DFT results

- Ti8Mo2NiPt (I4/mmm): EAM (force field) (remark: doubtful: the cell and its end members may not have kept one structure) enthalpy of mixing ΔH_mix from the P4/mmm end members Ti4MoNi and Ti4MoPt 2.703 meV per atom